Calculated properties

At the r²SCAN level, N on P's site next to Si on In's site in zinc-blende InP (F-43m) (charge +1, atom: P with 1 Si at 2.34 Å and 3 In at 2.61 to 2.66 Å, 2.3 Å from the defect) shows a Bader charge of P (ground state) of -1.01 e and a change in the Bader charge of P (from the perfect crystal) of -0.19 e.